compound & space group & theory & depth of the opposite-spin VBM below the overall VBM [eV] & E_CBM(opposite spin) − E_CBM [eV] \\
\hline
V4CrCuO12 & C2 & r2SCAN+U & 0.11 & 0.06 \\
ZrU2K3O9 & P3m1 & r2SCAN+U & 1.07 & 0.03 \\
MnCuCsBr6 & P1 & r2SCAN+U+rVV10 & 0.05 & 2.79 \\
NpLa3O4Cl4 & P4mm & r2SCAN+U & 2.73 & 0.02 \\
Na2Pa2Te5 & Cmce & r2SCAN+rVV10 & 0.49 & 0.41 \\
BaF3 & P21/m & r2SCAN & 0.10 & 7.37 \\
ULiCl5 & C2/c & r2SCAN+U & 1.30 & 0.99 \\
ordered Na1.5Li0.5PuSe3 & C2/m & r2SCAN+rVV10 & 0.52 & 1.46 \\
Nb4GaTe6Se2 & Imm2 & r2SCAN+rVV10 & 0.19 & 0.10 \\
PuPbLiBr6 & P-31c & r2SCAN+U & 0.52 & 1.51 \\
C22H36CuN6O12 & P-1 & r2SCAN+rVV10 & 0.28 & 1.25 \\
Ti2PuO6 & C2/m & r2SCAN+U & 1.12 & 0.88 \\
Ta2CuF12 & P-1 & r2SCAN+U+rVV10 & 0.63 & 2.50 \\
Pu2FrCl6 & C2/m & r2SCAN+U & 4.34 & 1.52 \\
CaAl3B4O12 & R32 & r2SCAN & 0.16 & 6.93 \\
Li4Co3Fe(PO4)4 & Pm & r2SCAN+U & 0.83 & 0.07 \\
W2PuNaO8 & I-4 & r2SCAN+U & 2.42 & 0.57 \\
C22H32MnN12O10 & P-1 & r2SCAN+rVV10 & 1.64 & 0.00 \\
VCs3F6 & P21/c & r2SCAN+U & 3.46 & 1.22 \\
RuRhCa2O6 & P21/c & r2SCAN & 0.01 & 1.10 \\
ZrNpCaO6 & P-31c & r2SCAN+U & 0.28 & 0.11 \\
CaFe2P2O8 & C2/c & r2SCAN+U & 0.04 & 0.12 \\
PuRb3O4 & P2/c & r2SCAN+U & 0.88 & 0.88 \\
Nd2CeRb3Se6 & C2/m & r2SCAN+rVV10 & 1.43 & 0.05 \\